First-principles data

r2SCAN+rVV10 predicts that N adatom on clean AlN(10-10) (at an adsorbate coverage of 1.08 per square nanometre) has a d_min(N_ads-Al_surf) of 1.86 Å and a minimum N–N bond length, adsorbate to surface of 1.47 Å.
r2SCAN ΔSCF on r2SCAN+rVV10 geometries predicts that a surface Ru atom (bonded to 6 Al and 4 Ru, and to C of the adsorbate; 0.1 Å above the adsorbate-free surface's top heavy atom; one of 2 alike) beside intact adsorbed CF on bare RuAl(110) (coverage 1.00 per nm²) (remark: its lab check passed, but had no case like this; at best metastable, as a reacted form is lower) has an EB(Ru 3d5/2) − EB(substrate Ru 3d5/2) of 0.46 eV, a Ru 3d5/2 initial-state shift vs. the substrate line of 0.43 eV and a final-state contribution to the Ru 3d5/2 core-level shift relative to the substrate peak of 0.03 eV.